DFT results

crystal; space group; functional; result
ZrI4; C2/c; r2SCAN and r2SCAN+rVV10; "optical dielectric constant 5.02; ionic dielectric constant 2.48; refractive index n 2.24; birefringence magnitude 0.135; sub-bandgap reflectance 0.147; electronic polarisability 27.8 Å³ per formula unit"
rhombohedral SnSrB2S6; #148; hybrid DFT (HSE06); "optical dielectric constant 5.39; refractive index n 2.32; birefringence magnitude 0.496; sub-bandgap reflectance 0.158; electronic polarisability 32.1 Å³ per formula unit"
monoclinic SrK2P2O7; #14; DFT (r2SCAN); "optical dielectric constant 2.42; ionic dielectric constant 5.07; refractive index n 1.55; birefringence magnitude 0.008; sub-bandgap reflectance 0.047; electronic polarisability 14.2 Å³ per formula unit"
orthorhombic BaCoPO4F; #19; hybrid DFT (HSE06); "optical dielectric constant 2.91; refractive index n 1.71; birefringence magnitude 0.014; sub-bandgap reflectance 0.068; electronic polarisability 9.84 Å³ per formula unit"
monoclinic AgYBaS3; #11; r2SCAN and r2SCAN+rVV10; "optical dielectric constant 5.63; ionic dielectric constant 7.80; refractive index n 2.37; birefringence magnitude 0.139; sub-bandgap reflectance 0.166; electronic polarisability 21.6 Å³ per formula unit"
tetragonal K3O3N; #108; hybrid DFT (HSE06); "optical dielectric constant 2.66; refractive index n 1.63; birefringence magnitude 0.032; sub-bandgap reflectance 0.058; electronic polarisability 11.3 Å³ per formula unit"
MgCd3O4; Cmmm; hybrid DFT (HSE06); "optical dielectric constant 4.57; refractive index n 2.14; birefringence magnitude 0.010; sub-bandgap reflectance 0.132; electronic polarisability 12.7 Å³ per formula unit"
rhombohedral Au3SbS3; #161; DFT (r2SCAN); "optical dielectric constant 9.76; ionic dielectric constant 2.55; refractive index n 3.12; birefringence magnitude 0.008; sub-bandgap reflectance 0.265; electronic polarisability 28.5 Å³ per formula unit"